Relaxed structures from a DFT study of Fe on Mo's site beside a vacancy of Te in free-standing monolayer 2H-MoTe2

They can include metastable forms and reference structures, such as a clean host or a free molecule. Learned potentials proposed many of the starting structures, and made any amorphous part.

A slab (FeMo35Te71, charge +2, net moment 2 μB), relaxed in r2SCAN+rVV10:
107
Lattice="21.2375 0 0 -10.6187 18.3922 0 0 0 20" pbc="T T F"
Te -1.729 5.17 8.107
Te 1.734 5.168 8.106
Te -6.993 14.227 8.132
Te 6.997 14.227 8.133
Te 7.039 2.063 8.208
Te 10.622 2.065 8.192
Te 14.204 2.063 8.21
Te 5.284 5.126 8.197
Te 8.84 5.106 8.211
Te 12.402 5.107 8.209
Te 15.957 5.128 8.197
Te -3.535 8.179 8.207
Te 0.001 8.204 8.211
Te 3.538 8.178 8.207
Te 7.08 8.165 8.191
Te 10.62 8.165 8.205
Te 14.16 8.165 8.191
Te -5.292 11.214 8.204
Te 5.294 11.214 8.204
Te 8.843 11.223 8.202
Te 12.397 11.224 8.202
Te -1.761 11.253 8.195
Te 1.764 11.253 8.195
Te -3.523 14.308 8.216
Te 0.001 14.321 8.193
Te 3.526 14.308 8.217
Te -8.742 17.279 8.212
Te -5.281 17.348 8.154
Te 5.287 17.349 8.157
Te 8.746 17.281 8.213
Te -1.772 17.4 8.214
Te 1.777 17.399 8.213
Te 3.387 2.091 8.298
Te 17.854 2.096 8.296
Te 10.62 14.314 8.277
Mo 7.032 0.006 9.999
Mo 10.622 0.043 10
Mo 14.208 0.004 10
Te 0.002 1.323 10.002
Mo 5.278 3.118 10
Mo 8.84 3.055 9.999
Mo 12.401 3.057 10
Mo 15.965 3.121 10
Mo -1.529 3.367 10.001
Mo 1.536 3.366 10
Mo -3.483 6.12 10
Mo 0.002 6.12 10
Mo 3.486 6.119 10
Mo 7.055 6.138 9.999
Mo 10.622 6.126 9.999
Mo 14.185 6.138 10
Mo -1.773 9.216 10
Mo 1.775 9.216 10
Mo 5.319 9.175 9.999
Mo 8.838 9.183 9.999
Mo 12.402 9.184 9.999
Mo 15.922 9.175 9.999
Mo 10.62 12.221 9.999
Mo -7.06 12.252 10
Mo -3.529 12.251 9.999
Mo 0.001 12.279 9.999
Mo 3.531 12.25 9.999
Mo 7.061 12.251 10
Mo -8.633 15.221 10
Mo 8.638 15.223 10
Mo -5.33 15.323 10
Mo -1.753 15.344 9.999
Mo 1.756 15.344 10
Mo 5.333 15.322 10
Fe 10.622 17.085 10.001
Mo -6.977 18.346 10
Mo 6.983 18.355 10
Te 3.388 2.091 11.702
Te 17.853 2.096 11.705
Te 10.621 14.313 11.723
Te 7.039 2.063 11.79
Te 10.621 2.065 11.807
Te 14.203 2.063 11.79
Te 5.284 5.126 11.802
Te 8.84 5.106 11.788
Te 12.402 5.107 11.79
Te 15.956 5.128 11.803
Te -3.535 8.179 11.792
Te 0.001 8.204 11.788
Te 3.538 8.178 11.792
Te 7.08 8.165 11.808
Te 10.62 8.165 11.793
Te 14.16 8.166 11.808
Te -5.292 11.214 11.795
Te 5.294 11.214 11.795
Te 8.843 11.223 11.797
Te 12.397 11.224 11.797
Te -1.761 11.254 11.803
Te 1.764 11.253 11.803
Te -3.523 14.308 11.782
Te 0.001 14.321 11.805
Te 3.525 14.307 11.782
Te -8.741 17.279 11.788
Te -5.281 17.348 11.845
Te 5.287 17.349 11.843
Te 8.746 17.28 11.788
Te -1.772 17.4 11.784
Te 1.777 17.399 11.786
Te -1.729 5.17 11.893
Te 1.734 5.169 11.894
Te -6.993 14.227 11.868
Te 6.997 14.227 11.866

A slab (FeMo35Te71, charge +2, net moment 2 μB), relaxed in r2SCAN+rVV10:
107
Lattice="21.2375 0 0 -10.6187 18.3922 0 0 0 20" pbc="T T F"
Te 3.6 2.037 8.095
Te 17.633 2.037 8.094
Te -1.774 5.112 8.096
Te 1.771 5.113 8.096
Te 7.11 2.048 8.187
Te 14.122 2.048 8.186
Te 10.616 2.053 8.198
Te 8.851 5.123 8.198
Te 12.383 5.123 8.197
Te -3.548 8.187 8.182
Te 3.544 8.187 8.182
Te 7.085 8.188 8.185
Te 10.617 8.192 8.215
Te 14.149 8.187 8.185
Te -5.309 11.238 8.222
Te -1.766 11.233 8.189
Te 1.761 11.233 8.188
Te 5.305 11.238 8.221
Te 8.848 11.257 8.195
Te 12.386 11.257 8.195
Te -7.05 14.296 8.168
Te -3.527 14.298 8.2
Te -0.003 14.296 8.208
Te 3.522 14.298 8.199
Te 7.045 14.297 8.167
Te -8.795 17.417 8.211
Te -5.28 17.361 8.202
Te -1.765 17.374 8.204
Te 1.76 17.374 8.203
Te 5.274 17.361 8.201
Te 8.791 17.419 8.211
Te 5.291 5.115 8.268
Te 15.943 5.114 8.268
Te -0.002 8.116 8.283
Te 10.617 14.357 8.263
Mo 7.081 0.018 10.001
Mo 10.616 0.014 10
Mo 14.15 0.017 10
Mo 3.632 0.097 10
Mo 17.6 0.098 9.999
Te -0.001 1.908 9.997
Mo 5.325 2.984 10.001
Mo 15.907 2.984 10
Mo 8.853 3.073 10.001
Mo 12.38 3.073 10
Mo 2.189 3.287 10.001
Mo 19.046 3.285 10
Mo -0.002 5.938 10.001
Mo 10.617 6.134 10
Mo -3.439 6.168 10.001
Mo 3.436 6.168 10.001
Mo 7.1 6.167 10.001
Mo 14.133 6.166 10.001
Mo -1.821 9.208 10.001
Mo 1.817 9.208 10.001
Mo 5.316 9.172 10
Mo 8.831 9.219 9.999
Mo 12.403 9.219 10
Mo 15.918 9.172 10
Mo -0.002 12.239 10
Mo -7.093 12.287 10
Mo -3.518 12.262 10
Mo 3.513 12.262 9.999
Mo 7.088 12.288 9.999
Mo 10.617 12.257 9.999
Mo -5.309 15.311 10
Mo -1.77 15.33 10
Mo 1.765 15.33 9.999
Mo 5.304 15.311 9.999
Mo -8.731 15.363 9.999
Mo 8.727 15.364 9.998
Fe 10.617 17.688 9.998
Te 5.291 5.115 11.734
Te 15.943 5.114 11.734
Te -0.002 8.116 11.719
Te 10.616 14.357 11.734
Te 7.11 2.048 11.815
Te 14.122 2.047 11.814
Te 10.616 2.053 11.803
Te 8.851 5.123 11.803
Te 12.382 5.123 11.803
Te -3.549 8.187 11.819
Te 3.545 8.188 11.819
Te 7.085 8.189 11.815
Te 10.617 8.193 11.784
Te 14.149 8.188 11.815
Te -5.31 11.239 11.779
Te -1.766 11.233 11.812
Te 1.762 11.234 11.811
Te 5.306 11.239 11.778
Te 8.848 11.258 11.803
Te 12.385 11.257 11.804
Te -7.05 14.297 11.831
Te -3.527 14.299 11.8
Te -0.002 14.296 11.792
Te 3.523 14.299 11.799
Te 7.045 14.298 11.83
Te -8.796 17.418 11.787
Te -5.28 17.361 11.798
Te -1.765 17.374 11.796
Te 1.76 17.373 11.796
Te 5.275 17.36 11.797
Te 8.792 17.419 11.785
Te 3.599 2.036 11.906
Te 17.633 2.035 11.905
Te -1.774 5.111 11.905
Te 1.77 5.112 11.906

A slab (FeMo35Te71, charge +2), relaxed in r2SCAN+rVV10:
107
Lattice="21.2375 0 0 -10.6187 18.3922 0 0 0 20" pbc="T T F"
Te 3.602 2.033 8.099
Te 17.636 2.033 8.097
Te -1.775 5.112 8.1
Te 1.774 5.113 8.102
Te 7.109 2.052 8.196
Te 10.618 2.052 8.2
Te 14.128 2.053 8.197
Te 8.854 5.124 8.199
Te 12.381 5.123 8.199
Te 15.934 5.119 8.249
Te -3.551 8.182 8.19
Te 3.549 8.184 8.188
Te 7.087 8.187 8.19
Te 10.617 8.191 8.212
Te 14.148 8.187 8.19
Te -5.31 11.239 8.217
Te -1.766 11.23 8.192
Te 1.764 11.231 8.192
Te 5.307 11.24 8.218
Te 8.849 11.254 8.195
Te 12.386 11.253 8.195
Te -7.052 14.296 8.169
Te -3.528 14.299 8.202
Te -0.001 14.296 8.209
Te 3.525 14.299 8.201
Te 7.05 14.296 8.17
Te -8.802 17.413 8.201
Te -5.281 17.363 8.207
Te -1.762 17.373 8.201
Te 1.761 17.373 8.201
Te 5.279 17.362 8.207
Te 8.797 17.413 8.201
Te 5.301 5.12 8.251
Te -0.001 8.117 8.273
Te 10.617 14.349 8.259
Mo 7.091 0.012 10
Mo 10.618 0.009 10.001
Mo 14.146 0.012 10
Mo 3.611 0.091 9.999
Mo 17.622 0.092 9.999
Te -0.001 1.9 10.001
Mo 5.318 3.015 10.001
Mo 15.92 3.016 10.001
Mo 8.859 3.078 10.002
Mo 12.378 3.077 10.001
Mo 2.183 3.28 10.001
Mo 19.051 3.281 10.001
Mo -0.003 5.954 10.001
Mo -3.465 6.15 10.001
Mo 10.617 6.14 10.002
Mo 3.463 6.155 10.002
Mo 7.098 6.159 10.002
Mo 14.139 6.159 10.001
Mo -1.812 9.2 10.001
Mo 1.811 9.201 10.001
Mo 5.319 9.18 10.001
Mo 8.837 9.218 10.001
Mo 12.398 9.217 10
Mo 15.916 9.18 10.001
Mo -0.001 12.24 10.001
Mo -7.092 12.286 9.999
Mo -3.521 12.259 10
Mo 3.519 12.26 10
Mo 7.089 12.285 9.999
Mo 10.617 12.257 9.999
Mo -5.314 15.309 9.999
Mo -1.77 15.332 10
Mo 1.768 15.332 10
Mo 5.311 15.309 9.999
Mo -8.741 15.364 9.998
Mo 8.738 15.365 9.998
Fe 10.615 17.682 9.997
Te -0.001 8.117 11.73
Te 10.617 14.35 11.736
Te 7.109 2.051 11.805
Te 10.618 2.051 11.803
Te 14.128 2.052 11.805
Te 5.301 5.119 11.752
Te 8.854 5.123 11.805
Te 12.381 5.123 11.804
Te 15.934 5.119 11.753
Te -3.551 8.183 11.812
Te 3.549 8.185 11.814
Te 7.087 8.188 11.812
Te 10.617 8.193 11.79
Te 14.148 8.187 11.812
Te -5.311 11.241 11.782
Te -1.767 11.231 11.809
Te 1.764 11.232 11.809
Te 5.308 11.241 11.783
Te 8.849 11.255 11.804
Te 12.386 11.255 11.803
Te -7.053 14.297 11.827
Te -3.529 14.299 11.797
Te -0.001 14.297 11.791
Te 3.526 14.3 11.798
Te 7.051 14.297 11.827
Te -8.803 17.412 11.794
Te -5.283 17.362 11.791
Te -1.763 17.373 11.8
Te 1.761 17.373 11.8
Te 5.28 17.361 11.792
Te 8.798 17.412 11.794
Te 3.602 2.031 11.901
Te 17.636 2.031 11.903
Te -1.776 5.111 11.903
Te 1.774 5.112 11.901

A slab (FeMo35Te71, net moment 4 μB), relaxed in r2SCAN+rVV10:
107
Lattice="21.2375 0 0 -10.6187 18.3922 0 0 0 20" pbc="T T F"
Te 3.605 2.029 8.117
Te 17.629 2.029 8.118
Te -1.78 5.114 8.117
Te 1.776 5.113 8.119
Te 7.11 2.046 8.195
Te 14.124 2.047 8.195
Te 10.617 2.05 8.216
Te 8.849 5.122 8.196
Te 12.384 5.122 8.196
Te -3.546 8.198 8.177
Te 3.541 8.198 8.177
Te 7.08 8.186 8.195
Te 10.616 8.192 8.228
Te 14.153 8.186 8.195
Te -5.306 11.242 8.228
Te -1.764 11.236 8.191
Te 1.76 11.236 8.191
Te 5.301 11.241 8.229
Te 8.846 11.261 8.198
Te 12.386 11.261 8.198
Te -7.041 14.292 8.162
Te -3.524 14.3 8.201
Te -0.002 14.297 8.217
Te 3.52 14.3 8.201
Te 7.037 14.292 8.162
Te -8.791 17.406 8.211
Te -5.27 17.359 8.217
Te -1.757 17.368 8.194
Te 1.753 17.368 8.194
Te 5.265 17.358 8.216
Te 8.784 17.404 8.212
Te 5.285 5.119 8.272
Te 15.947 5.12 8.27
Te -0.002 8.123 8.284
Te 10.617 14.363 8.278
Mo 7.122 0.008 10
Mo 14.112 0.008 10
Mo 3.618 0.074 9.999
Mo 17.612 0.072 9.999
Te -0.002 1.776 9.999
Mo 5.327 2.996 10
Mo 15.907 2.997 10
Mo 8.846 3.085 10
Mo 12.387 3.085 10
Mo 2.131 3.247 10
Mo 19.104 3.251 10
Mo -0.002 5.962 10
Mo 10.616 6.124 10.001
Mo -3.454 6.2 10.001
Mo 3.448 6.202 10.001
Mo 7.109 6.161 10.001
Mo 14.125 6.161 10.001
Mo -1.823 9.216 10.001
Mo 1.819 9.216 10.001
Mo 5.304 9.175 10.001
Mo 8.825 9.228 10.001
Mo 12.408 9.227 10.001
Mo 15.929 9.176 10.001
Mo -0.002 12.238 10.001
Mo -7.092 12.291 10
Mo -3.509 12.268 10.001
Mo 3.505 12.267 10.001
Mo 7.087 12.291 10.001
Mo 10.616 12.253 10
Mo -5.306 15.292 10
Mo -1.772 15.336 10.001
Mo 1.768 15.336 10.001
Mo 5.301 15.293 10
Mo -8.705 15.355 9.999
Mo 8.702 15.354 9.999
Fe 10.616 17.558 9.998
Mo -0.002 18.38 10
Te 5.286 5.119 11.73
Te 15.947 5.119 11.731
Te -0.002 8.122 11.718
Te 10.617 14.364 11.721
Te 7.11 2.046 11.806
Te 14.124 2.047 11.806
Te 10.617 2.05 11.785
Te 8.849 5.121 11.806
Te 12.384 5.121 11.805
Te -3.546 8.198 11.825
Te 3.541 8.198 11.826
Te 7.08 8.186 11.807
Te 10.616 8.192 11.774
Te 14.153 8.186 11.807
Te -5.306 11.242 11.773
Te -1.764 11.236 11.812
Te 1.76 11.236 11.812
Te 5.302 11.242 11.773
Te 8.847 11.261 11.803
Te 12.386 11.261 11.803
Te -7.042 14.293 11.838
Te -3.524 14.301 11.8
Te -0.002 14.297 11.785
Te 3.52 14.301 11.8
Te 7.037 14.293 11.838
Te -8.791 17.406 11.786
Te -5.271 17.359 11.782
Te -1.757 17.368 11.807
Te 1.753 17.368 11.807
Te 5.265 17.358 11.784
Te 8.784 17.405 11.786
Te 3.605 2.028 11.883
Te 17.629 2.028 11.881
Te -1.78 5.113 11.883
Te 1.776 5.112 11.882

A slab (FeMo35Te71), relaxed in r2SCAN+rVV10:
107
Lattice="21.2375 0 0 -10.6187 18.3922 0 0 0 20" pbc="T T F"
Te 3.606 2.029 8.095
Te 17.652 2.026 8.114
Te -1.771 5.13 8.1
Te 1.769 5.123 8.11
Te 7.117 2.041 8.185
Te 10.621 2.048 8.219
Te 14.132 2.045 8.187
Te 8.847 5.118 8.192
Te 12.387 5.118 8.196
Te -3.547 8.199 8.181
Te 3.539 8.205 8.169
Te 7.075 8.179 8.193
Te 10.614 8.184 8.225
Te 14.154 8.183 8.193
Te -5.311 11.248 8.226
Te -1.767 11.243 8.189
Te 1.761 11.247 8.189
Te 5.299 11.239 8.225
Te 8.842 11.248 8.197
Te 12.386 11.253 8.201
Te -7.065 14.309 8.172
Te -3.536 14.31 8.203
Te -0.001 14.304 8.219
Te 3.53 14.306 8.199
Te 7.047 14.289 8.173
Te 10.615 14.329 8.246
Te -8.869 17.42 8.239
Te -5.295 17.379 8.233
Te -1.756 17.369 8.192
Te 1.767 17.371 8.196
Te 5.295 17.368 8.226
Te 8.825 17.37 8.207
Te 5.274 5.107 8.289
Te 15.951 5.111 8.27
Te 0.002 8.134 8.287
Mo 7.132 0.016 10
Mo 14.132 0.019 10.001
Mo 3.575 0.106 10
Mo 17.671 0.064 10.001
Te 0.015 1.893 10.002
Mo 5.333 2.959 10
Mo 15.911 2.984 10
Mo 8.845 3.084 10
Mo 12.399 3.079 10
Mo 2.194 3.281 10
Mo 19.08 3.295 10
Mo -0.009 5.967 10
Mo 10.615 6.117 9.999
Mo -3.447 6.191 10
Mo 3.421 6.22 10
Mo 7.111 6.159 9.999
Mo 14.132 6.157 10
Mo -1.822 9.223 10
Mo 1.827 9.229 10
Mo 5.299 9.173 10
Mo 8.823 9.217 9.999
Mo 12.405 9.215 9.999
Mo 15.924 9.18 10
Mo -0.003 12.243 10
Mo 10.611 12.249 10
Mo -7.095 12.293 10
Mo -3.514 12.272 10
Mo 3.51 12.274 10
Mo 7.083 12.278 10
Mo -8.771 15.337 10
Mo -5.32 15.303 10
Mo -1.775 15.342 10
Mo 1.779 15.338 10
Mo 5.309 15.301 10.001
Mo 8.75 15.319 10.001
Fe 10.568 17.805 10.001
Mo 0.004 18.376 10
Te 5.274 5.107 11.71
Te 15.951 5.111 11.73
Te 0.002 8.134 11.713
Te 7.117 2.041 11.815
Te 10.621 2.048 11.781
Te 14.132 2.045 11.814
Te 8.847 5.118 11.807
Te 12.387 5.118 11.803
Te -3.547 8.199 11.819
Te 3.539 8.205 11.831
Te 7.075 8.179 11.806
Te 10.614 8.184 11.774
Te 14.154 8.183 11.807
Te -5.311 11.248 11.773
Te -1.767 11.243 11.81
Te 1.761 11.247 11.811
Te 5.299 11.238 11.774
Te 8.842 11.248 11.802
Te 12.386 11.252 11.798
Te -7.065 14.309 11.827
Te -3.536 14.31 11.797
Te -0.001 14.304 11.781
Te 3.529 14.306 11.802
Te 7.047 14.289 11.828
Te 10.615 14.329 11.754
Te -8.869 17.42 11.762
Te -5.295 17.378 11.767
Te -1.755 17.369 11.809
Te 1.767 17.371 11.804
Te 5.294 17.368 11.776
Te 8.825 17.371 11.795
Te 3.606 2.029 11.905
Te 17.652 2.026 11.887
Te -1.772 5.13 11.9
Te 1.77 5.122 11.89

A slab (FeMo35Te71, net moment 2 μB), relaxed in r2SCAN+rVV10:
107
Lattice="21.2375 0 0 -10.6187 18.3922 0 0 0 20" pbc="T T F"
Te 3.617 2.034 8.096
Te 17.617 2.032 8.093
Te -1.779 5.094 8.118
Te 1.778 5.094 8.12
Te 7.121 2.045 8.185
Te 10.616 2.049 8.226
Te 14.112 2.044 8.184
Te 8.851 5.125 8.191
Te 12.383 5.125 8.191
Te -3.544 8.192 8.172
Te 3.54 8.193 8.172
Te 7.08 8.188 8.191
Te 10.617 8.197 8.234
Te 14.154 8.187 8.191
Te -5.308 11.243 8.237
Te -1.764 11.231 8.188
Te 1.759 11.231 8.188
Te 5.304 11.243 8.237
Te 8.848 11.268 8.195
Te 12.385 11.268 8.195
Te -7.045 14.303 8.161
Te -3.525 14.3 8.197
Te -0.003 14.293 8.222
Te 3.52 14.299 8.197
Te 7.039 14.303 8.161
Te -8.804 17.429 8.212
Te -5.275 17.37 8.236
Te -1.756 17.364 8.188
Te 1.75 17.363 8.188
Te 5.268 17.369 8.236
Te 8.798 17.427 8.212
Te 5.287 5.112 8.288
Te 15.949 5.11 8.29
Te -0.002 8.107 8.295
Te 10.617 14.379 8.291
Mo 7.141 0.019 10
Mo 14.09 0.02 10
Mo 3.599 0.114 10.001
Mo 17.631 0.113 10.001
Te -0.003 1.823 10.005
Mo 5.336 2.965 10
Mo 15.897 2.96 10
Mo 8.839 3.093 10
Mo 12.394 3.092 10
Mo 2.172 3.225 10
Mo 19.057 3.228 10
Mo -0.002 5.93 10.001
Mo 10.617 6.12 10
Mo -3.433 6.201 10.001
Mo 3.433 6.202 10.001
Mo 7.12 6.169 10
Mo 14.114 6.167 10
Mo -1.83 9.213 10.001
Mo 1.826 9.213 10.001
Mo 5.303 9.165 10.001
Mo 8.819 9.237 10
Mo 12.415 9.236 10
Mo 15.931 9.165 10.001
Mo -0.003 12.227 10
Mo -7.102 12.303 10.001
Mo -3.502 12.271 10.001
Mo 3.498 12.27 10.001
Mo 7.097 12.302 10.001
Mo 10.617 12.256 10.001
Mo -5.305 15.285 10.001
Mo -1.779 15.337 10
Mo 1.773 15.336 10
Mo 5.298 15.284 10.001
Mo -8.699 15.381 10.001
Mo 8.694 15.382 10.001
Fe 10.616 17.605 10.005
Mo -0.003 18.366 10
Te 5.288 5.112 11.714
Te 15.948 5.11 11.712
Te -0.002 8.106 11.706
Te 10.616 14.379 11.712
Te 7.121 2.045 11.815
Te 10.616 2.049 11.774
Te 14.111 2.044 11.816
Te 8.851 5.125 11.809
Te 12.383 5.124 11.809
Te -3.544 8.192 11.83
Te 3.54 8.193 11.83
Te 7.081 8.188 11.81
Te 10.617 8.197 11.767
Te 14.153 8.187 11.81
Te -5.308 11.243 11.764
Te -1.764 11.231 11.813
Te 1.759 11.231 11.813
Te 5.303 11.243 11.764
Te 8.848 11.268 11.807
Te 12.385 11.268 11.807
Te -7.044 14.304 11.841
Te -3.525 14.3 11.804
Te -0.003 14.293 11.778
Te 3.519 14.3 11.804
Te 7.039 14.304 11.84
Te -8.8 17.427 11.794
Te -5.274 17.37 11.766
Te -1.756 17.364 11.812
Te 1.75 17.363 11.811
Te 5.267 17.369 11.765
Te 8.794 17.427 11.793
Te 3.617 2.035 11.905
Te 17.617 2.033 11.907
Te -1.78 5.093 11.883
Te 1.779 5.092 11.881

A slab (FeMo35Te71, net moment 4 μB), relaxed in r2SCAN+rVV10:
107
Lattice="21.2375 0 0 -10.6187 18.3922 0 0 0 20" pbc="T T F"
Te -1.721 5.204 8.103
Te 1.722 5.205 8.103
Te -5.249 17.332 8.132
Te 5.25 17.332 8.131
Te 7.027 2.047 8.214
Te 14.212 2.046 8.214
Te 10.619 2.057 8.204
Te 5.271 5.111 8.207
Te 8.833 5.101 8.216
Te 12.406 5.1 8.216
Te 15.967 5.111 8.207
Te -3.537 8.185 8.21
Te 0 8.236 8.203
Te 3.537 8.186 8.21
Te 7.077 8.164 8.198
Te 10.619 8.163 8.21
Te 14.162 8.164 8.197
Te -5.289 11.216 8.202
Te 5.29 11.216 8.202
Te 8.843 11.229 8.208
Te 12.396 11.229 8.208
Te -1.762 11.257 8.196
Te 1.763 11.257 8.196
Te -6.99 14.233 8.152
Te 6.991 14.232 8.152
Te -3.513 14.297 8.212
Te 0.001 14.314 8.196
Te 3.514 14.296 8.213
Te -8.729 17.296 8.234
Te 8.73 17.296 8.235
Te -1.765 17.386 8.212
Te 1.766 17.386 8.212
Te 3.328 2.09 8.334
Te 17.91 2.089 8.333
Te 10.619 14.324 8.272
Mo 10.619 0.022 10
Te 0.002 1.334 9.993
Mo 5.264 3.098 10
Mo 8.83 3.051 10
Mo 12.409 3.051 10
Mo 15.974 3.098 10
Mo -1.469 3.422 9.999
Mo 1.47 3.424 10
Mo -3.48 6.136 10
Mo 3.48 6.137 10
Mo 7.049 6.136 10
Mo 10.619 6.121 10
Mo 14.19 6.135 10
Mo 0 6.181 10
Mo -1.771 9.227 10
Mo 1.772 9.227 10
Mo 5.314 9.183 10
Mo 8.839 9.183 10
Mo 12.4 9.183 10
Mo 15.925 9.182 10
Mo -7.046 12.24 10
Mo -3.525 12.248 10
Mo 3.526 12.248 10
Mo 7.047 12.24 10
Mo 10.62 12.234 9.999
Mo 0.001 12.276 10
Mo -8.653 15.233 9.999
Mo 8.654 15.232 9.999
Mo -5.293 15.31 10
Mo -1.751 15.332 10
Mo 1.752 15.332 10
Mo 5.294 15.31 10
Fe 10.619 17.111 9.999
Mo -6.904 18.309 9.999
Mo 6.904 18.308 9.999
Mo -3.564 18.377 10
Mo 3.566 18.377 10
Te 3.327 2.089 11.666
Te 17.912 2.088 11.666
Te 10.62 14.324 11.726
Te 7.027 2.047 11.786
Te 14.212 2.046 11.786
Te 10.619 2.057 11.796
Te 5.271 5.111 11.793
Te 8.833 5.101 11.784
Te 12.406 5.1 11.784
Te 15.967 5.11 11.793
Te -3.537 8.185 11.79
Te 0 8.236 11.797
Te 3.537 8.186 11.79
Te 7.077 8.164 11.802
Te 10.619 8.164 11.79
Te 14.162 8.164 11.803
Te -5.289 11.216 11.797
Te 5.29 11.216 11.798
Te 8.843 11.23 11.791
Te 12.396 11.23 11.791
Te -1.762 11.257 11.804
Te 1.763 11.257 11.804
Te -6.991 14.233 11.846
Te 6.992 14.233 11.847
Te -3.513 14.297 11.787
Te 0.001 14.314 11.804
Te 3.515 14.297 11.787
Te -8.73 17.297 11.763
Te 8.731 17.296 11.763
Te -1.765 17.386 11.788
Te 1.767 17.386 11.788
Te -1.721 5.203 11.897
Te 1.722 5.205 11.897
Te -5.25 17.332 11.867
Te 5.251 17.332 11.868

A slab (FeMo35Te71, net moment 2 μB), relaxed in r2SCAN+rVV10:
107
Lattice="21.2375 0 0 -10.6187 18.3922 0 0 0 20" pbc="T T F"
Te 3.571 2.072 8.153
Te 7.09 2.057 8.227
Te 10.619 2.057 8.246
Te 14.148 2.057 8.228
Te 17.665 2.072 8.154
Te -1.782 5.123 8.164
Te 1.782 5.124 8.163
Te 5.31 5.125 8.249
Te 15.927 5.125 8.25
Te -3.543 8.178 8.24
Te 3.543 8.178 8.24
Te 7.081 8.183 8.248
Te 14.156 8.183 8.248
Te -1.767 11.237 8.239
Te 1.767 11.237 8.239
Te 8.845 11.243 8.244
Te 12.393 11.242 8.244
Te -7.04 14.278 8.186
Te -3.526 14.299 8.235
Te 0 14.301 8.241
Te 3.526 14.299 8.235
Te 7.04 14.279 8.185
Te 10.619 14.308 8.227
Te -8.799 17.331 8.151
Te 8.799 17.332 8.152
Te -5.279 17.362 8.193
Te -1.76 17.375 8.229
Te 1.76 17.375 8.229
Te 5.279 17.362 8.194
Te 8.85 5.123 8.251
Te 12.388 5.123 8.251
Te 0 8.167 8.254
Te 10.619 8.185 8.264
Te -5.305 11.234 8.256
Te 5.305 11.234 8.255
Te -0.001 1.911 8.375
Fe 10.62 18.085 9.805
Mo 1.807 3.112 9.921
Mo 19.429 3.111 9.922
Mo 3.583 0.05 9.954
Mo 7.081 0.004 10.013
Mo 10.619 0.005 10.031
Mo 14.155 0.004 10.014
Mo 17.653 0.05 9.955
Mo 5.302 3.061 10.014
Mo 8.844 3.074 10.038
Mo 12.393 3.074 10.038
Mo 15.935 3.06 10.015
Mo -3.502 6.129 10.028
Mo 0 6.068 10.004
Mo 3.502 6.128 10.028
Mo 7.081 6.147 10.045
Mo 14.157 6.147 10.045
Mo -1.78 9.197 10.036
Mo 1.78 9.197 10.036
Mo 5.31 9.186 10.046
Mo 8.839 9.21 10.05
Mo 12.398 9.21 10.05
Mo 15.928 9.186 10.047
Mo -7.08 12.283 10.034
Mo -3.528 12.263 10.037
Mo 0 12.255 10.037
Mo 3.528 12.263 10.037
Mo 7.08 12.284 10.034
Mo 10.619 12.267 10.027
Mo -8.775 15.321 9.977
Mo -5.316 15.325 10.009
Mo -1.768 15.336 10.029
Mo 1.768 15.337 10.029
Mo 5.317 15.325 10.01
Mo 8.775 15.32 9.977
Mo 10.619 6.135 10.051
Te -8.927 17.485 11.653
Te 8.928 17.486 11.652
Te 7.063 2.044 11.817
Te 10.618 2.048 11.828
Te 14.174 2.044 11.818
Te 3.475 2.058 11.781
Te 17.762 2.057 11.782
Te -1.734 5.043 11.814
Te 1.734 5.042 11.814
Te 5.29 5.103 11.81
Te 8.843 5.112 11.841
Te 12.394 5.112 11.841
Te 15.948 5.104 11.811
Te 0 8.133 11.798
Te -3.53 8.159 11.835
Te 3.53 8.159 11.834
Te 7.077 8.18 11.849
Te 10.619 8.187 11.839
Te 14.161 8.181 11.849
Te -5.309 11.247 11.826
Te -1.767 11.235 11.836
Te 1.767 11.235 11.836
Te 5.309 11.247 11.826
Te 8.851 11.265 11.834
Te 12.387 11.265 11.834
Te -7.074 14.333 11.832
Te -3.544 14.318 11.817
Te 0 14.31 11.823
Te 3.544 14.318 11.817
Te 7.074 14.333 11.832
Te 10.619 14.367 11.761
Te -5.331 17.388 11.788
Te -1.777 17.381 11.821
Te 1.776 17.38 11.822
Te 5.33 17.388 11.789
